* hexagonal ordered Cs$_{0.5}$Rb$_{0.5}$NiCl$_3$ (#187): rVV10+U (remark: doubtful: it includes the strain energy of another functional's geometry) CsNiCl$_3$–RbNiCl$_3$ mixing energy (P63/mmc endmembers as reference) 2.410 meV/atom
* monoclinic SnSi$_3$Ge$_3$C (#8): PBEsol (remark: doubtful: the cell and its end members may not have kept one structure) SnSi$_3$Ge$_4$–SnSi$_3$C$_4$ mixing energy (Cm endmembers as reference) 124.4 meV/atom
* GaBAl6P8 (P1): GFN1-xTB (tight binding) B$_0$ 74 GPa
* tetragonal palladium cobalt silicide PdCoSi$_4$ (#123), Cu at the Pd position (CuPd), 1-in-4 replacement: PBEsol substitution energy E$_{sub}$ 1.31 eV